Calculated properties

| Crystal | Space group | Theory | Result |
|---|---|---|---|
| CuAgSi₂N₂O₂ | Pm | r²SCAN | E_form -1.4 eV per atom |
| IrPtCu₂ | P4mm | vdW-DF3-opt1 | electronic density of states near the Fermi level (within about 0.2 eV) 1.008 states/eV per atom; ⟨v_F⟩ 3.176 10⁵ m/s |